Computed values

Compound  Space group  System  Method  Volume per atom [Å^3/atom]
Cu₂Sn₃GeTe₆  C2/m, #12  -  PBEsol  25.5
BaRh₃Sn₂  P6/mmm, #191  -3% biaxial strain in the (11-20) plane  SevenNet-0 (machine-learned potential)  21.1
SrCd2N2  P-3m1  -  PET-MAD-S 1.6 (machine-learned potential)  16.6
ScB₃N₄  P4̄3m, #215  -  AM05  7.7